First-principles data

| compound | system | theory | remark | N↑ − N↓ summed over all Hf atoms [electrons] | N↑ − N↓ summed over all N atoms [electrons] | N↑ − N↓ summed over all O atoms [electrons] |
|---|---|---|---|---|---|---|
| ferroelectric orthorhombic HfO2 | N_{O} defect, S = 1/2 center of charge 0 and roughly C1 symmetry, on the O site coordinated by 3 Hf at 2.10 Å on average | DFT-HSE06 | the electron may be partly the host's own | -0.01 | 0.84 | 0.17 |